DFT results

[GGA-PBEsol] ruthenium aluminide (space group Pm-3m, no. 221), randomly distributed Hf_Al substitutional defects, 2.8 per 100 lattice sites, or 6% of the Al sites: typical d_NN(Hf–Hf) = 4.71 angstrom, typical distance d(Hf–Al) to the closest Al atom = 2.97 angstrom, typical distance d(Hf–Ru) to the closest Ru atom = 2.64 angstrom, typical d_NN(Al–Al) = 2.96 angstrom, typical distance d(Al–Ru) to the closest Ru atom = 2.57 angstrom, typical d_NN(Ru–Ru) = 2.94 angstrom